Calculated properties

reaction of HCl with GaCl2(H2O)–PH2 (model compound for GaP) that cleaves the Ga–P linkage in aqueous solution, with 3 extra waters treated explicitly, 1 mol L⁻¹ preassembled etchant, metal first coordinates the incoming group; PBE0-D3(BJ)/SMD//B3LYP-D4 (remark: this method missed its lab check; includes the metal's uptake of water; the metal may hold too few waters); first-intermediate Gibbs energy relative to separated reactants, bond unbroken and no new group apart from water on the metal at 25 °C: 1.6 kJ mol⁻¹